## ZrNbN (P4/nmm), (100) surface, 9.9 Å film
HSE06 results
mean density of states in a window of roughly ±0.2 eV centred on E_F: 0.395 states/eV per atom

## MnB (Cmcm), C substituting for B, 25% C
HSEsol results
mean density of states in a window of roughly ±0.4 eV centred on E_F: 0.256 states/eV per atom
spin polarisation near the Fermi level: -18.77 %
cell spin magnetic moment: 11.71 μ_B
highest spin magnetic moment among all atomic sites: 3.221 μ_B

## Fe3PtNi2 (Cmmm, no. 65), (100)-oriented surface, 3.6 Å film
LDA results
magnetic moment: 1.78 μB/atom

## RhPtNiGa (F-43m, no. 216), substitutional Ru impurity at the Pt site, 1 in 8
PBEsol+DMFT results
maximum long-time d-shell magnetic moment in the paramagnetic phase: 0.608 μ_B
maximum short-time (τ = 0) d-shell moment: 1.529 μ_B

## Hf2TaS4Te2 (P3m1, no. 156), substitutional vanadium impurity at the Ta site, 1 in 4
rVV10 results
lattice parameter a: 3.686 Å
c-axis length: 18.68 Å
average of the 3 shortest interatomic distances from the doping site: 2.488 Å
lattice volume change on a per-atom basis: 0.249 %

## Sc5Sn3 (P63/mcm, no. 193), neutral H in an interstitial position, 32-atom cell, Sn-rich
HSE06 results
remark: doubtful: it includes the strain energy of another functional's geometry
ΔE_f: -0.72 eV

## IrAl3 (P42/mnm, no. 136)
PBEsol results
mean density of states in a window of roughly ±0.4 eV centred on E_F: 0.188 states/eV per atom

## PdNb2Te6, substitutional Mo impurity at the Nb site in a sheet, 1 in 6
PBEsol results
workfunction: 4.52 eV

## Y4PdZn2Al, (10-10)-oriented film, about 7 Å thick ({211} on the underlying cubic axes)
SG4 results
mean density of states in a window of roughly ±0.2 eV centred on E_F: 0.902 states/eV per atom

## Cr2In4SeS7 (Cm)
HSE06 results
mean density of states in a window of roughly ±0.4 eV centred on E_F: 0.202 states/eV per atom
spin polarisation near the Fermi level: 9.06 %
highest spin magnetic moment among all atomic sites: 3.230 μ_B

## Ca3TaN3 (Cmcm, no. 63), (001)-oriented surface, 12.7 Å film
BLYP results
computed smallest valence-to-conduction band gap at the same k-point: 0.444 eV

## RaSrHfSnO6 (F-43m, no. 216), substitutional La impurity at the Ra site, 1 in 4
vdW-DF2 results
remark: doubtful: the cell's symmetry or starting geometry may have kept it from a lower structure
substitution energy E_sub: 0.04 eV

## AlNbO4 (I41md, no. 109), substitutional Hg impurity at the Al site, 1 in 6
HSE06 results
computed widest gap in the density of states around E_F: 2.845 eV

## Mg3Cd3S5Se (Pm, no. 6), neutral vacant Cd site (next to 3 S and 1 Se), 24-atom cell, from the pure elements
LDA results
remark: doubtful: it includes the strain energy of another functional's geometry
ΔE_f: 4.12 eV

## SnSb2Te4 (R-3m, no. 166), substitutional Mo impurity at the Sb site, 1 in 8
r²SCAN results
cell spin magnetic moment: 3 μ_B
highest spin magnetic moment among all atomic sites: 2.374 μ_B

## Mg2Zn2Se3Te (Cm)
HSEsol results
computed widest gap in the density of states around E_F: 2.305 eV
computed energy gap between occupied and unoccupied states: 2.305 eV

## V2CoNiSi2 (R-3m, no. 166), (11-20)-oriented surface, 7.6 Å film
r²SCAN results
specific surface energy: 1.77 J/m^2

## 1T'-TaTe2
r²SCAN results
mean density of states in a window of roughly ±0.4 eV centred on E_F: 0.366 states/eV per atom

## Sc2IrAg (P4/mmm, no. 123), substitutional In impurity at the Ir site, 1 in 8
HSE06 results
mean density of states in a window of roughly ±0.4 eV centred on E_F: 0.469 states/eV per atom

## In2AlAsSb2 (I-4m2, no. 119), (100)-oriented surface, 6.6 Å film
HSE06 results
specific surface energy: 0.55 J/m^2

## Sr3Mg2Al4 (C2/m), (010) surface, 9.6 Å film
BEEF-vdW results
remark: doubtful: it includes the strain energy of another functional's geometry
specific surface energy: 0.73 J/m^2

## Np2Pd2In (P4/mbm, no. 127)
r²SCAN results
remark: not the ground state
highest spin magnetic moment among all atomic sites: 3.769 μ_B

## AlB3P2As2 (P3m1, no. 156), neutral vacant As site (4-fold site), 32-atom cell, from the pure elements
r²SCAN results
ΔE_f: 0.21 eV

## Ti2CuH2 (I4/mmm, no. 139), (100)-oriented surface, 9.3 Å film
r²SCAN results
computed energy gap: 0.00 eV

## Y3RuO6 (R-3)
PBEsol results
lattice parameter a: 9.683 Å
c-axis length: 9.425 Å

## ScSb3Se4Te2 (Pm, no. 6), two-dimensional (2D) nanosheet, 1 layer
LDA results
remark: doubtful
ionization potential: 4.90 eV

## TiCuSn4 (P4/mcc, no. 124), substitutional W impurity at the Ti site, 1 in 4
r2SCAN+SOC results
substitution energy E_sub: 1.06 eV

## CuPt-ordered In2PAs (R3m)
PBEsol results
remark: doubtful: the gap is so narrow that the bands may be crossed or inverted
computed smallest valence-to-conduction band gap at the same k-point: 0.038 eV

## CdMn2Br6, S substituting for Br in a sheet, 1 in 24
GAM results
remark: doubtful: it includes the strain energy of another functional's geometry
substitution energy E_sub: 2.07 eV

## Na4InBr5 (I4/m)
r²SCAN results
CBM effective mass: 0.44 m_0

## Hf3TiC4 (C2/m, no. 12), substitutional Mg impurity at the Ti site, 1 in 6
MACE-MPA-0 (machine-learned potential) results
substitution energy E_sub: 3.24 eV

## BaSn2F5I (Pmma, no. 51), substitutional S impurity at the F site (site 3 of 3), 1 in 20
HSE06 results
remark: doubtful
cell spin magnetic moment: 1 μ_B